First-principles data

vitreous MgSiO3, one N2 molecule, most stable site in a single supercell, center 2.6 Å from the nearest unperturbed host atom, shortest guest–host distance d(N–Mg) = 2.19 Å by rev-vdW-DF2 on r2SCAN+rVV10 geometries (remark: not checked against measurements; a learned potential made the glass; bonds of the glass change) => solution energy (relative to the free gas, negative if bound) 0.48 eV
(001)-oriented o-HfO2 (Pca2_1) between two shorted LaNiO3(001) electrodes terminated by LaO planes, 8 cation layers thick, cubic perovskite LaNiO3 electrodes strained to the film, abrupt single-domain model, P relative to cubic fluorite by PBEsol in Quantum ESPRESSO on r2SCAN+rVV10 geometries (remark: not checked against measurements; the electrode is strained by up to 6.6%; an electrode reconstructed) => internal electric field along the film normal (positive along the polarization) -1.8 MV/cm
HfO2, recoiling O atom, monoclinic baddeleyite structure, axes a < b < c, β = 99°, bonded to 3 Hf, 192-atom cell at 0 K, kicked along [-0.48 0.21 1], 46° from pointing at a bonded neighbour, on a line that passes 1.1 Å from the O atom 2.5 Å ahead, one trajectory after a recoil of 88.7 eV by DFT (r2SCAN) (remark: not checked against measurements; the pseudopotentials are a few % off in the closest collision) => maximum potential energy along the trajectory relative to the perfect crystal 61.63 eV
titanium disilicide (Cmcm), C49-type, a < c < b, tensile loading in the [100] direction, all other stress components zero by DFT (r2SCAN) => d(Si–Si) (most elongated Si–Si bond, tensile strain ε = 0%) 2.507 angstrom, d(Si–Si) (most elongated Si–Si bond, tensile strain ε = 1%) 2.516 angstrom, d(Si–Si) (most elongated Si–Si bond, tensile strain ε = 2.5%) 2.530 angstrom, d(Si–Si) (most elongated Si–Si bond, tensile strain ε = 5%) 2.554 angstrom, d(Si–Si) (most elongated Si–Si bond, tensile strain ε = 7.5%) 2.578 angstrom, d(Si–Si) (most elongated Si–Si bond, tensile strain ε = 10%) 2.603 angstrom
alpha-quartz silica, carbon-fluorine pair (C_O–F_O), total magnetic moment 1 μB for q = 0 and 0 μB for q = -1 by DD-r2SCAN (remark: such barriers missed their lab check, and real ones can be far lower) => electron capture barrier Eb (classical, CCD, initial charge state q = 0) 1.81 eV, electron capture barrier from Marcus theory (initial charge state 0) 1.80 eV
Na at an Ru site in a-Ru80P20, site-averaged by DFT (r2SCAN) (remark: a learned potential made the glass) => q_Bader(Na) 0.75 e, volume assigned to sodium by Bader partitioning of the charge density 6.5 Å³, Na magnetic moment 0 Bohr magnetons, distance from Na to its nearest neighbor 2.59 angstrom
O vacancy close to the Ge(001)/SiO2 interface, 0.5 Å into the amorphous SiO2 from interface 1, total charge 0, reaction: Si-Ge + H2 → Si-H + H-Ge by r2SCAN+rVV10 (remark: one path at one site in one model; an end point may not be fully relaxed; may include a change elsewhere in the stack; more than one step, with one saddle converged; not checked against measurements) => transition-state energy, ETS, with the bare neutral site and H2 in the gas phase as the energy zero 1.79 eV
Si4O5N2/Si(001) stack, O atom (bonded to 2 Si at 1.61 to 1.67 Å with an angle of 168°; 4.8 Å from the defect's centre; 0.5 Å into the amorphous Si4O5N2 from the interface) at an O vacancy with added H (charge -1; 2.1 Å into the amorphous Si4O5N2 from the interface) in a stack by r2SCAN ΔSCF on HSE06 geometries (remark: atoms' shifts narrowly missed their lab check; one small model of the interface) => O 1s binding energy shift relative to the average inside the defect-free amorphous Si4O5N2 -1.25 eV